DFT results

palladium ruthenium fluoride PdRuF6 in R-3 by optPBE-vdW (remark: doubtful: a missing or small moment may come from starting with too little spin, or none) → magnetic moment 0.17 μ_B/atom
CoPt5 intermetallic in Amm2 by DFT (PBEsol) → electronic DOS in a window of about ±0.2 eV centered on the Fermi energy 1.407 states/eV per atom, spin polarisation in the vicinity of the Fermi level -35.90 %, max. atomic spin moment ms 2.135 μB